## GaIr2Fe4Si (P-4m2, tetragonal)
r2SCAN results
magnetic moment: 1.37 μ_B/atom

## Al2Co4MoTa (P4/mmm, tetragonal), under biaxial strain of +0.75% in the (001) plane
PBEsol results
magnetic moment: 0.56 μ_B/atom